Q: What does PBE give for C incorporated on the N sublattice (site 4 of 4) in trigonal Al2GaN3 in P-3m1, trigonal (1 in 24)?
A: The lattice constant a is 2.924 Å, the lattice parameter c is 14.43 Å, the average distance from the dopant site to its 6 nearest neighbors is 2.110 Å and the ΔV_atom/V_atom is 0.474 %.